## CuIn4 (C2/m)
PBEsol results
lattice constant a: 5.944 Å
lattice constant b: 3.217 Å
lattice constant c: 12.04 Å
density: 7.764 g/cm³
mean distance to the nearest neighbour: 2.869 Å
β of the conventional cell: 103.8 °

## PbV2O4 (Cmmm)
PBE+U results
lattice constant a: 6.600 Å
lattice constant b: 9.924 Å
lattice constant c: 3.348 Å

## BaAl2TiO6 (R32)
r2SCAN results
lattice constant a: 5.286 Å
lattice constant c: 13.37 Å
density: 5.161 g/cm³
mean distance to the nearest neighbour: 1.919 Å

## Sb4Se3Te3 (Cm)
PBE+D3(BJ) results
lattice constant a: 14.76 Å
lattice constant b: 4.107 Å
lattice constant c: 9.453 Å
density: 6.440 g/cm³
mean distance to the nearest neighbour: 2.782 Å
β of the conventional cell: 95.10 °